Calculated properties

r²SCAN run on rhombohedral LaGaO3 in R-3c finished: calculated density = 7.21 g cm⁻³, formation energy with respect to competing phases = -13 meV per atom, atomization energy per atom = 6.00 eV/atom; vs measured: LaGaO3 (perovskite, Pnma): density = 7.208 g/cm³ (from unit-cell volume)
vdW-DF-cx run on SiTe in Cmc21 finished: calculated density = 4.71 g cm⁻³, formation energy with respect to competing phases = 36 meV per atom
r2SCAN+U run on Li2Cu5Si4O14 in P-1 finished: calculated density = 4.11 g cm⁻³, formation energy with respect to competing phases = 22 meV per atom
r2SCAN+rVV10 run on BaCsBr3 in R3c finished: calculated density = 3.72 g cm⁻³, formation energy with respect to competing phases = 84 meV per atom, atomization energy per atom = 3.75 eV/atom; vs measured: BaCsBr3 (phase not stated): density = 3.8 g/cm³ (single crystal, Eu-doped)